Calculated properties

Calculations on the reaction HfCp2Cl2 → C10H9Cl2Hf* + H* (by C-H scission; HfCp2Cl2 = dichlorobis(cyclopentadienyl)hafnium) at a full inhibitor layer of bis(dimethylamino)dimethylsilane (bound by SiMe2(NMe2)2 → SiC6H17N2* + ½ H2; 1.9 per nm²) on clean (0001) surface of ruthenium (1.57 nm² surface unit cell, gas-phase pressure of 10 Pa) with transition-state theory on optB88-vdW//r2SCAN+rVV10 (remark: not checked against measurements; an unconfirmed saddle; the inhibitors move aside, over an unknown barrier; with estimated vibrations) yield a kB T² d ln k/dT for the reaction from the adsorbed state at 250 °C of 1.54 eV, a log10 of the forward rate constant from the adsorbed state (s⁻¹) at 250 °C of -2.6, a log10 of the rate constant of the reverse reaction in s⁻¹ at 250 °C of 5.4 and a log10 of the reaction probability at 250 °C of -13.6.

With transition-state theory on r2SCAN+rVV10, we obtain for the reaction [C4H9O3P]H* + RuCp2 → [C4H9O3P]Ru(C5H5)* + CpH (RuCp2 = bis(cyclopentadienyl)ruthenium) at a full inhibitor layer of butylphosphonic acid (bound by BuPO3H2 + OH* → PC4H10O3* + H2O; 3.4 per nm²), less one molecule per cell, on amorphous SiO2 with 4.1×10¹⁴ OH/cm² (1.45 nm² surface unit cell, gas-phase pressure of 10 Pa) (remark: not checked against measurements; one patch of a glass that a learned potential made; the slab has a lower form; with estimated vibrations) a kB T² d ln k/dT for the reaction from the adsorbed state at 250 °C of 2.06 eV, a base-10 logarithm of the Arrhenius A factor for reaction from the adsorbed precursor state in s⁻¹ at 250 °C of 11.6, a log10 of the forward rate constant from the adsorbed state (s⁻¹) at 250 °C of -8.3, a log10 of the rate constant of the reverse reaction in s⁻¹ at 250 °C of 1.4, an Arrhenius activation energy for desorption of the gaseous product at 250 °C of 1.60 eV and a log10(ν_des / s⁻¹) of the gaseous product at 250 °C of 18.0.